DFT results

Ga2 Se1 Te1 (R3m, No. 160), ultrathin sheet, 2-layer by PBE+rVV10L (remark: doubtful) -> electron affinity 3.95 eV
galena (PbS) (Fm-3m), (001) surface, 8.9 Å film by DFT-PBE -> electron affinity 3.42 eV [lab value: PbS (Fm-3m): electron affinity 4.6 eV (300 K)]
N2 Si1 Zn1 (P3m1, No. 156), (11-20)-oriented surface, t_film = 7.6 Å by HSEsol -> electron affinity 3.67 eV
Ag1 P2 Sb1 Se6 (C2, No. 5), ultrathin sheet, layer count 1 by HSE06@PBE -> electron affinity 3.68 eV
Hf1 O4 Zr1 (P2_1, No. 4), (100)-oriented surface, t_film = 5.0 Å by DFT-PBE -> electron affinity 3.95 eV
Bi1 Sb1 Te3, Si_Sb defect in a sheet, +0.8% in-plane biaxial strain, 14.3% Si doping by DFT-PBE -> electron affinity 4.84 eV
wurtzite GaP (P63mc), (10-10) surface, 9.9 Å film by DFT-PBEsol -> electron affinity 3.80 eV [lab value: GaP (cubic, F-43m): electron affinity 4 eV]
Al2 N1 P1 (R3m, No. 160), (11-20)-oriented surface, t_film = 5.2 Å by DFT (LDA) -> electron affinity 4.58 eV